Calculated properties

Q: What does ωB97M-V//ωB97X-D3(BJ) give for the gas-phase reaction SiCl3(CH2CH2CH3) + SiH3OSiOSiH3 → SiCl(OSiH3)2(SiCl2(CH2CH2CH3)) (second reactant: a molecular model of a twofold Si, which is a silylene; surface modeled: silica) (remark: not checked against measurements)?
A: The ΔGr at 1 bar and 300 °C is -25.6 kJ mol⁻¹ and the ΔGr at 1 bar and 400 °C is -5.9 kJ mol⁻¹.